Computed values

We ran BEEF-vdW on Cr substituting for Ti in TiAu4 (C2/m) (1 in 6) and found that its N(E) within ~0.4 eV of E$_F$ is 0.547 states/eV per atom, its electron spin polarization in an energy window around E$_F$ is 15.50 %, its net spin magnetic moment per cell is 4.126 μB and its highest spin moment of any atom is 3.711 μB. We ran N12-SX on the (11-20) surface of InAl2NAs2 (P3m1) (7.7 Å film) and found that its EA is 3.9 eV.